- monoclinic MoReS4 in Cm, No. 8, two-dimensional (2D) nanosheet, 3 layers: PBE+D3(BJ) cleaving energy 0.59 J/m2
- orthorhombic ordered Cd0.5Hg0.5S in Pca21, No. 29, (100)-oriented surface, 3.6 Å film: r2SCAN valence band maximum below the vacuum level 5.74 eV
- trigonal TaMoN2 in P-3m1, No. 164: LDA density of electronic states g(E) within roughly 0.4 eV on either side of the Fermi level 0.393 states/eV per atom
- orthorhombic FeCoB2 in Pmn21, No. 31, (100)-oriented surface, 4.5 Å film: PBE net magnetic moment μ 0.38 μB per atom
- trigonal HfSTe in P3m1, No. 156, two-dimensional (2D) nanosheet, 1 layer: MACE-MPA-0 (machine-learned potential) (remark: doubtful: it includes the strain energy of another functional's geometry) formation energy per atom -1.21 eV per atom
- tetragonal CoNiCu in I4mm, No. 107: MACE-MPA-0 (machine-learned potential) minimum optical phonon frequency ω_min at the Γ point (imaginary modes negative) 148.0 cm^-1
- B1 KH, (001)-oriented surface, 22.4 Å film: HSE06 valence band maximum below the vacuum level 4.59 eV
- trigonal MgGeN2 in P3m1, No. 156, (11-20)-oriented surface, 16.0 Å film: PBE (remark: doubtful: it includes the strain energy of another functional's geometry) E_surf 0.99 J/m2